1. TiTaFe₄SnGe (space group P4/mmm), double counting: fixed, bands: pbesol, kelvin: 600: PBEsol+DMFT at 600 K with a fixed double counting, paramagnetic paramagnet's gap by DMFT 0.0 eV, mass enhancement by DMFT 1.95, electronic heat capacity coefficient γ by DMFT, per formula unit 39.3 mJ/(mol K²), paramagnet's largest lasting local moment along one axis by DMFT 0.53 μB, largest instantaneous local moment along one axis by DMFT 1.76 μB